DFT results

Formula	Space group	System	Method	Remark	Result
amorphous InZnO_x (In/Zn = 2/1)	-	Zn atom (bonded to 4 O at 1.92 to 1.98 Å), quenched, defect-free, sample ID 6	r²SCAN with semicore states	such values missed their lab check; a learned potential made the glass	⁶⁷Zn quadrupolar coupling constant C_Q -13.8 MHz
amorphous GaZnO_x (Ga/Zn = 2/1)	-	Ga atom (bonded to 4 O; to 5 O without the defect; 1.96 Å from the defect) at an O vacancy (charge 0; the missing O was bonded to 3 Ga; nearest metals Ga at 1.4 Å, Ga at 1.6 Å, Ga at 2.0 Å, Zn at 3.4 Å and Ga at 3.5 Å)	r2SCAN	not checked against measurements; a learned potential made the glass; with the core hole its sign may differ	initial-state Ga 1s core-level binding energy shift relative to the Ga average in the defect-free film 0.47 eV; change in the atom's initial-state Ga 1s binding energy on introducing the defect 0.65 eV
Ge(100)-(2×1)-H phase with all dimers doubly occupied as H–Ge–Ge–H	-	band of the skeletal bend at N bonded to two C and Hf (mixed with the torsion of CH3 bonded to C; skeletal bend at Hf bonded to Ge and three N; the lower in wavenumber of 2 such; one mode per cell) at the reacting site after the step Ge-H* + Hf(NEtMe)4 → Ge-Hf(NEtMe)3* + HNEtMe, A_cell = 1.3 nm²	r²SCAN+rVV10	the product may have lower forms	vibrational frequency in the harmonic approximation 327 cm⁻¹; harmonic wavenumber ν̃ of the deuterated analogue (D instead of H) 282 cm⁻¹
elementary step Si2H6_ad → 2 SiH3_ad on Mo(321) with a F precoverage of 10.8 × 10¹⁴ atoms/cm²	-	lateral cell area: 1.11 nm²	harmonic transition-state theory on optB88-vdW//rev-vdW-DF2	the same calculation in rev-vdW-DF2 missed its lab check on clean surfaces' barriers; an adsorbate has partly split; an adsorbed state may be short-lived; it may split as it lands; the layer rearranges into a higher form than its reference, and a lower one may exist; the barrier may be too low, as DFT didn't follow the whole path	log10 k_f(200 °C) in s⁻¹ 5.6; log10 k_f(300 °C) in s⁻¹ 6.9; log10 k_f(400 °C) in s⁻¹ 7.8
gaseous Co(tBu-dad)2	-	name: bis(1,4-di-tert-butyl-1,4-diazabutadiene)cobalt	ωB97M-V//ωB97X-D3(BJ)	the quartet is spin-contaminated, so the true gap may differ much; spin-contaminated	electronic energy of the quartet relative to the doublet 0.29 eV
H-terminated Si(110) (one H per surface Si) after addition of 3.2 HCl per nm²	-	recoil ejection of SiHCl2 from the surface, 5.125 eV of recoil energy imparted along the outward normal to the entire SiHCl2 moiety, attached via 1 Si–Si bond with its Si lying 1.43 Å beneath the topmost atom, 1.25 nm² simulation cell, 0 K, single run	r²SCAN molecular dynamics	-	max. displacement in the slab as the SiHCl2 group gets clear 1.24 Å
beta-Si3N4	P63/m	Pd on Si's site, charge -1, spin 3/2, about Cs symmetry, nucleus: Pd with 4 N at 1.95 to 2.03 Å, part of the defect and with the most spin	DD-PBE0 on HSE06 geometries	the ground state is unsure	spin density integrated over the atom's Voronoi cell 1.554 electrons
hafnon (HfSiO4)	-	complex formed by a silicon-on-hafnium antisite defect and a boron-on-silicon substitution, charge 0, spin 1/2, about C1 symmetry, nucleus: Si with 4 O at 1.57 to 1.67 Å, 3.25 Å from the atom with the most spin	DD-PBE0 on HSE06 geometries	a lower, rearranged state exists; the isotropic part lacks core polarization	²⁹Si a_iso 1.68 MHz; axial component b of the ²⁹Si hyperfine tensor (A∥ = a + 2b) -0.42 MHz
a-In–Ga–Zn–O with cation ratio In:Ga:Zn = 1:2:1	-	O atom (bonded to 3 Ga; to 3 Ga and 1 Zn without the defect; 3.93 Å from the defect) at an O vacancy with one H 2.4 Å away (charge -1; as H on metal; the missing O was bonded to 3 Ga; the metals nearest to the vacant site are Ga at 1.4 Å, Zn at 2.0 Å, Ga at 2.3 Å, Zn at 3.0 Å and Ga at 3.2 Å)	HSE06 on r²SCAN geometries	such values missed their lab check; a learned potential made the glass; metals trap two of the electrons, and in HSE06 such forms are almost never as stable as charge +1	¹⁷O quadrupole coupling C_Q (eQV_zz/h) 4.08 MHz
nitrogen vacancy near the SiO2/GaN(1-100) interface	-	6.2 Å into the GaN from interface 1, total charge +2, reaction: H in the N vacancy → the vacancy + H on a nearby anion	r²SCAN + harmonic transition-state theory	one path at one site in one model; a higher saddle may be missing; only H's modes are counted; no tunnelling; not checked against measurements	ratio of forward rate constants for H and D, k_f(H)/k_f(D), at 125 °C 1.1; ratio of forward rate constants for H and D, k_f(H)/k_f(D), at 400 °C 1.3; deuterium kinetic isotope effect (k_H/k_D) for the backward reaction at 125 °C 4.0; deuterium kinetic isotope effect (k_H/k_D) for the backward reaction at 400 °C 2.5
bare CoSi2(111), ending in a Si-Co-Si trilayer	-	ordered monolayer of the thiol C8H18S (R-SH → RS* + ½ H2, R = octyl), 4.1 molecules per nm², 2 per cell	optB88-vdW on rev-vdW-DF2 geometries	not checked against measurements; noisy by about 0.05 eV	substrate work function before coating 5.32 eV
AlH(CH3)2 adsorbed on Al/Ni-terminated NiAl(110) precovered with 3.0 Me-amd per nm²	-	1.64 nm² cell, Me-amd: N,N'-dimethylacetamidinate	rev-vdW-DF2	this method missed its lab check on clean surfaces	adsorption energy E_ads (negative = bound) -0.95 eV
monoclinic Ga2O3	-	complex formed by a fluorine-on-oxygen substitution and a beryllium-on-gallium substitution, charge +1, spin 1/2, on the Ga site with 4 O at a mean 1.84 Å and the O site with 3 Ga at a mean 1.91 Å, about C1 symmetry, nucleus: Ga with 6 O at 1.91 to 2.13 Å, 2.13 Å from the atom with the most spin	PBEsol on HSE06 geometries	-	⁶⁹Ga quadrupolar coupling constant C_Q 13.3 MHz; spin density integrated over the atom's Voronoi cell -0.005 electrons
amorphous In-Ga-Zn oxide (In:Ga:Zn = 2:1:3)	-	O atom (neighbours Zn at 1.96 Å (which has 4 O), In at 2.07 Å (5 O), In at 2.16 Å (5 O), In at 2.37 Å (6 O)), defect-free, quenched sample 6, 1 eV broadening, energy scale calibrated to ZnO's measured peak	r²SCAN with a full core hole	not checked against measurements; a learned potential made the glass	O K-edge XANES peak height (absolute cross section, peak 1 of 4) 0.83 Mb; σ_abs at O K-edge peak 2 of 4 0.70 Mb; O K-edge XAS peak height (absolute cross section, 3rd of 4 peaks) 0.85 Mb; photoabsorption cross-section σ at O K-edge peak 4 of 4 0.38 Mb
Si/Ti-terminated C54-TiSi2(131) slab with N in a subsurface interstitial position	-	axes a < b < c, the most weakly bound atom of an adsorbed layer of 9.5 N atoms/nm² (7 per cell), with the others left on the surface, most stable site up to 2.15 Å deep	r²SCAN+rVV10 on rescaled rev-vdW-DF2 geometries	the same calculation in rev-vdW-DF2 missed its lab check on pure metals; the layer reconstructs the surface, and other reconstructions may be lower	energy relative to adsorbed N -0.42 eV
solid Fe(C14H8F6) (C14H8F6 has SMILES FC1(F)C(F)(F)C(F)([c-]2cccc2)C1(F)[c-]1cccc1)	-	4 formula units per primitive cell of the P21/c molecular crystal	PBE0-D4//rev-vdW-DF2	the same calculation in rev-vdW-DF2 missed its lab check on differences between like compounds; melting and decomposition are ignored; this method overstates metal-organics' vapor pressures, on average over tenfold	log10 vapour pressure (Pa) at 25 °C 1.9; log10 vapour pressure (Pa) at 50 °C 2.9; log10 vapour pressure (Pa) at 100 °C 4.7; log10 vapour pressure (Pa) at 150 °C 5.9; T_subl at p_sat = 1 Torr 304 K
free-standing Hf0.5Zr0.5O2 slab (parent phase: tetragonal P42/nmc, orientation: (101), cation layers: 6)	-	indexed on a 3.6 × 3.6 × 5.2 Å cell, Hf and Zr in alternate planes, bare, doped with 1 Y for Hf and 1 interstitial H per 45 Å² cell, dopants in the second cation layer	LDA on r²SCAN+rVV10 geometries	the same calculation in r2SCAN+rVV10 missed its lab check; the doped film is only metastable; the doped film is only metastable with the dopants in the middle	ΔE_seg of Y from the middle of the slab (favorable if < 0) -0.515 eV per Y
a-In–Ga–Zn–O with cation ratio In:Ga:Zn = 2:1:1	-	In atom (bonded to 6 O; 2.87 Å from the defect) at an O vacancy holding one H (charge -1; as H on metal; the missing O was bonded to 1 In, 2 Ga and 1 Zn; nearest metals Ga at 1.6 Å, Ga at 1.6 Å, Zn at 2.1 Å, In at 2.1 Å and In at 3.7 Å)	HSE06 on r²SCAN geometries	such values missed their lab check, which had only other elements; a learned potential made the glass; it may ionize in a larger cell; metals trap two of the electrons, and in HSE06 such forms are almost never as stable as charge +1	¹¹⁵In quadrupole coupling C_Q (eQV_zz/h) -218 MHz
hydroxyl-terminated alpha-Al2O3(1-102) with 4.1 terminal and 4.1 bridging OH groups per square nanometer	-	surface Al atom (bonded to 5 O, and to Cl of the adsorbate; 1.7 Å below the adsorbate-free surface's top heavy atom; one of 2 alike) beside intact adsorbed HfCl4, adsorbed at a surface density of 0.82 × 10¹⁴ per cm²	r²SCAN+rVV10	a bond of the surface opens	minimum bond distance r_min(Al–O) 1.77 Å; longest Al-O bond distance 2.00 Å; interatomic distance of the Al-Cl bond (substrate to adsorbate) 2.29 Å
clean Ir(111) surface	-	Cl atom (bonded to W, and to Ir of the surface; Cl-W 2.55 Å, Cl-surface Ir 2.40 Å; one of 2 alike) of intact adsorbed WOCl4, adsorbed at a surface density of 0.98 × 10¹⁴ per cm²	r²SCAN+rVV10	partly dissociated, with a bond stretched by over 18%; at best metastable, as a reacted form is lower	height above the topmost non-hydrogen atom of the adsorbate-free surface 2.4 Å
Pt	Fm-3m, No. 225	densely packed step exposing a triangular microfacet (step B) on the (111) facet, non-reconstructed (221) vicinal slab, 1 ML step height, 8.0 Å terrace width	PBEsol	-	reduction in step energy per period due to relaxation 263 meV; excess broken bonds over the flat terrace per repeat unit of the step edge (bond length ≤ 3.32 Å) 2; unit cell length along the step edge 2.77 Å; height of the surface step 2.26 Å
a-In–Ga–Zn–O with cation ratio In:Ga:Zn = 4:1:1	-	In atom (with a share of the trapped electrons; neighbours O at 2.09, 2.11 and 2.15 Å; nearest metal In at 2.85 Å; 3.78 Å from the defect) at interstitial H (charge -1; as a hydroxyl; nearest metals Ga at 2.4 Å, In at 2.7 Å, In at 2.7 Å, In at 2.9 Å and In at 3.1 Å)	LAK on r²SCAN geometries	such values missed their lab check, which had only other elements; a learned potential made the glass; metals trap two of the electrons, and in HSE06 such forms are almost never as stable as charge +1; includes a lasting rearrangement of the glass; the sign means little, as η is near 1	¹¹⁵In quadrupole coupling C_Q (eQV_zz/h) -207 MHz; quadrupole asymmetry parameter η 0.85
MoCl4 + Al(C2H5)3 → Mo(C2H5)Cl3 + Al(C2H5)2Cl (gas-phase ligand exchange)	-	-	ωB97M-V//ωB97X-D3(BJ) (ωB97X-V for some structures)	not checked against measurements; a far lower saddle may exist	ΔH_TS (T = 298 K, triplet, step 2/2, rel. to separated reactants) -106.5 kJ mol⁻¹
gas-phase dissociative ionization e⁻ + Cu(thd)2 → Cu(thd)⁺ + thd + 2 e⁻	-	thd: 2,2,6,6-tetramethyl-3,5-heptanedionato	ωB97M-V//ωB97X-D3(BJ)	not checked against measurements	thermochemical threshold at 0 K 10.76 eV
silicon-doped, cation-deficient ZnO, hexagonal BN-like polymorph with planarity enforced, 2.08% dopant and 2.08% compensating vacancies on cation sites	-	fully relaxed, single Zn46SiO48 SQS	r²SCAN+rVV10	-	V per cation 22.29 Å³; c/a ratio 1.299
Au	Fm-3m	dissolved Ti	r2SCAN	this method missed its lab check on differences between solutes; this route is in doubt	equilibrium activation energy for diffusion by the vacancy mechanism, relative to its most stable site 1.41 eV
O-site vacancy in 5:1 In:Si amorphous oxide (cation atomic ratio)	-	average over sites	HISS + transition-state theory with r²SCAN prefactors	a learned potential made the glass; not checked against measurements	log₁₀ Γ_v (Γ_v in s⁻¹), minimum-barrier vacancy hop, charge +2, T = 100 °C 2.7; log₁₀ Γ_v (Γ_v in s⁻¹), minimum-barrier vacancy hop, charge +2, T = 250 °C 5.7; log₁₀ Γ_v (Γ_v in s⁻¹), minimum-barrier vacancy hop, charge +2, T = 400 °C 7.3
amorphous InGaO_x (In/Ga = 1/5)	-	O atom (bonded to 1 In and 2 Ga; 3.66 Å from the defect) at interstitial H (charge +1; as a hydroxyl; nearest metals Ga at 2.3 Å, Ga at 2.5 Å, Ga at 2.6 Å, Ga at 3.0 Å and Ga at 3.2 Å)	r2SCAN	such values missed their lab check; a learned potential made the glass	¹⁷O quadrupole coupling C_Q (eQV_zz/h) 5.33 MHz; quadrupole asymmetry parameter η 0.46
amorphous In-Ga-Zn oxide (In:Ga:Zn = 1:1:4)	-	O atom (bonded to 1 In and 3 Zn at 1.90 to 2.06 Å), defect-free, quenched sample 6	LAK on r²SCAN geometries	such values missed their lab check; a learned potential made the glass	¹⁷O quadrupole coupling C_Q (eQV_zz/h) 1.73 MHz
a-In–Ga–Zn–O with cation ratio In:Ga:Zn = 1:1:2	-	Zn atom (bonded to 5 O; to 4 O without the defect; 2.62 Å from the defect) at interstitial H (charge -1; as a hydroxyl; nearest metals Zn at 2.5 Å, Zn at 2.6 Å, Zn at 2.6 Å, Zn at 2.6 Å and In at 2.7 Å)	LAK on r²SCAN geometries	such values missed their lab check; a learned potential made the glass; it may ionize in a larger cell; metals trap two of the electrons, and in HSE06 such forms are almost never as stable as charge +1; includes a lasting rearrangement of the glass	⁶⁷Zn quadrupolar coupling constant C_Q 16.5 MHz
a-In–Ga–Zn–O with cation ratio In:Ga:Zn = 1:3:6	-	Zn atom (bonded to 4 O; 3.42 Å from the defect) at an O vacancy with one H 4.0 Å away (charge -1; as H on metal; the missing O was bonded to 2 Ga and 2 Zn; the metals nearest to the vacant site are Ga at 1.3 Å, Zn at 1.8 Å, Zn at 2.0 Å, Zn at 3.1 Å and Ga at 3.6 Å)	LAK on r²SCAN geometries	such values missed their lab check; a learned potential made the glass; metals trap two of the electrons, and in HSE06 such forms are almost never as stable as charge +1; includes a lasting rearrangement of the glass	⁶⁷Zn quadrupolar coupling constant C_Q 26.3 MHz
clean (110) GaP	-	reaction NH3(g) → NH2* + H* (dissociative adsorption; NH2 goes to the Ga atom and H to the P atom) at two bonded surface atoms (bare Ga and bare P), lateral cell size 1.25 nm²	r²SCAN+rVV10	its k-points omit Γ, so the gap may be too wide	ε_HOMO of the starting slab relative to the vacuum level -5.79 eV; E_LUMO − E_vac of the slab before reaction -3.92 eV